formula & case & theory & remark & ΔE vs. perovskite [meV per formula unit] \\
\hline
hexagonal PrScO3 with 4H stacking & unstressed & HSE06 on r2SCAN+rVV10 geometries & not checked against measurements; the 4H hexagonal cell's phonons weren't tested & 575.8 \\